At the GW (G0W0 from PBE) level, Ba2BeN2 (space group I4/mmm) (-1.5% uniaxial strain along [100]) shows a calculated minimum direct band gap of 1.661 eV.
At the CAM-B3LYP level, AuCa2N (space group R-3m) shows a calculated minimum direct band gap of 4.177 eV.
At the evGW0@r2SCAN level, Al2RbKSe4 (space group Pm) shows a calculated minimum direct band gap of 4.815 eV.
At the DFT-HSE06 level, Cd3Mg2SeTe4 (space group R3m) (+2.4% (10-10) biaxial strain) shows a calculated minimum direct band gap of 1.288 eV, a strain-induced change in total energy of 7.332 meV atom⁻¹ and a ⟨σ_∥⟩ (tension positive) of 1.459 GPa.